Simulation summary

r2SCAN ΔSCF on r2SCAN+rVV10 geometries gives a C atom (in C16H41HfN4; bonded to 2 H, N and C; C-N 1.47 Å, C-C 1.52 Å; one of 5 alike) of reacted Hf(NEt2)4 (turned into C16H41HfN4 (with H from the slab, on O)) on hydroxylated monoclinic HfO2(-111), with 2.3 terminal OH and 2.3 bridging OH per nm² (coverage 0.57 per nm²) (remark: not checked against measurements; other products may be lower) a core-level C 1s binding-energy shift (relative to C bonded to 2 H, N and C in gaseous Hf(NEt2)4, a mean over 8 such atoms) of -0.43 eV, an initial-state part of the C 1s shift (relative to C bonded to 2 H, N and C in gaseous Hf(NEt2)4, a mean over 8 such atoms) of 0.26 eV and a final-state (screening) part of the C 1s shift (relative to C bonded to 2 H, N and C in gaseous Hf(NEt2)4, a mean over 8 such atoms) of -0.69 eV.